trigonal Nb2MoRu9 (P-3m1, No. 164); PET-MAD-S 1.6 (machine-learned potential); lowest optical phonon at the zone centre (negative if imaginary): 89.67 cm⁻¹
tetragonal FePt (P4/nmm, No. 129); HSE06 (remark: doubtful: it relaxed to a cell whose proportions differ from the given one's by over 8%); lowest optical phonon at the zone centre (negative if imaginary): 83.45 cm⁻¹
Pd9AlIn2 (Immm), +2.4% biaxial strain in the (001) plane; PET-MAD-S 1.6 (machine-learned potential); lowest optical phonon at the zone centre (negative if imaginary): 60.56 cm⁻¹
tetragonal Ga2GeSe (I-42d, No. 122), external pressure of 8 GPa; PBEsol; lowest optical phonon at the zone centre (negative if imaginary): 42.90 cm⁻¹
rhombohedral Al3B4N7 (R3m, No. 160), external pressure of 2.5 GPa; r2SCAN; lowest optical phonon at the zone centre (negative if imaginary): 117.5 cm⁻¹; mean lattice thermal conductivity at 300 K: 48.10 W/(m K); lattice thermal conductivity across the c axis at 300 K: 49.23 W/(m K); lattice thermal conductivity along the c axis at 300 K: 45.85 W/(m K); mean lattice thermal conductivity at 300 K with a single isotope of each element: 49.25 W/(m K)
rhombohedral NaVCl6 (R-3, No. 148); PBEsol; lowest optical phonon at the zone centre (negative if imaginary): 50.61 cm⁻¹
WRuAg2 (Cmcm); PBEsol; lowest optical phonon at the zone centre (negative if imaginary): -60.02 cm⁻¹
trigonal W2Ti2S7Se (P3m1, No. 156), -1.5% biaxial strain parallel to (0001); rVV10; lowest optical phonon at the zone centre (negative if imaginary): 13.50 cm⁻¹
hexagonal MgTiAu2 (P63/mmc, No. 194); PET-MAD-S 1.6 (machine-learned potential); lowest optical phonon at the zone centre (negative if imaginary): 33.80 cm⁻¹
rhombohedral NaBiSe2 (R3m, No. 160); PBEsol (remark: doubtful); lowest optical phonon at the zone centre (negative if imaginary): 80.86 cm⁻¹; mean electronic relative permittivity: 10.64; long-wavelength refractive index (mean over directions): 3.262
hexagonal HfSe2 (P63mc, No. 186); LDA; lowest optical phonon at the zone centre (negative if imaginary): 16.35 cm⁻¹
SnO (Pmn21); r2SCAN+rVV10; lowest optical phonon at the zone centre (negative if imaginary): 102.2 cm⁻¹; mean lattice thermal conductivity at 300 K: 12.56 W/(m K); mean lattice thermal conductivity at 300 K with a single isotope of each element: 12.89 W/(m K)
Ba2GaNbO6 (Fm-3m); r2SCAN; lowest optical phonon at the zone centre (negative if imaginary): 130.8 cm⁻¹; mean electronic relative permittivity: 4.712; long-wavelength refractive index (mean over directions): 2.171; birefringence (extraordinary less ordinary index): 0.000
InGaN2 (P3m1), -3% uniaxial strain along [0001], other dimensions held; PET-OMAD-S (machine-learned potential); lowest optical phonon at the zone centre (negative if imaginary): 100.7 cm⁻¹
B19 MoIr (Pmma), -1% uniaxial strain along [001]; HSE06; lowest optical phonon at the zone centre (negative if imaginary): -44.72 cm⁻¹
TaNi2Si2 (I4/mmm); LDA; lowest optical phonon at the zone centre (negative if imaginary): 137.6 cm⁻¹